Computed values

Crystal; Space group; System; Method; Remark; Result
Tl2HgSnSe4; I-42m; (110) facet; r²SCAN+rVV10; -; E_surf 0.3 J m⁻²
CaLa2SnO6; R3; -; DFT (r2SCAN); -; volume 15 Å^3/atom
Y2Si; Cmcm; -; DFT (r2SCAN); -; bulk modulus B 63 GPa
Tl3GeTe3; P-1; -; hybrid DFT (HSE06); -; calculated Eg (direct) 1.24 eV
Ag16BiAl15Te8Se24; P1; (112) facet; DFT (r2SCAN); -; E_surf 0.3 J m⁻²
Ga3SiCN3; Pmn21; -; hybrid DFT (HSE06); -; calculated electronic band gap 3.5 eV
BaAl3Si; I4mm; (103) facet; DFT (PBEsol); -; E_surf 0.8 J m⁻²
ZnPo; F-43m; -; B3LYP; -; ΔHf -0.5 eV per atom
NpTi2O6; C2/m; (20-1) facet; DFT (r2SCAN); on (20−1), C next to Ti, H to O; DFT-r2SCAN energy of side-by-side CH4 dissociation products 0.61 eV
silver titanate (Ag2TiO3); C2/c; -; evGW0 from r²SCAN; -; Eg^dir (evGW₀) 2.90 eV
Y2Si3O3N4; P-421m; -; DFT (r2SCAN); -; ΔHf -2.3 eV per atom
ScCu4Zn8; I4/mmm; -; DFT (r2SCAN); -; ΔHf -0.2 eV per atom